Formula & Symmetry & Theory & Quadrupole coupling size (Ga) [MHz] & Highest NQR line (Ga) [MHz] & Field gradient Vzz (Sn) [×10²¹ V/m²] & Field gradient's asymmetry (Sn) \\
\hline
Zn2GaSn & I-42d & DFT (r2SCAN) & 48.3 & 24.1 & -18.9 & 0.00 \\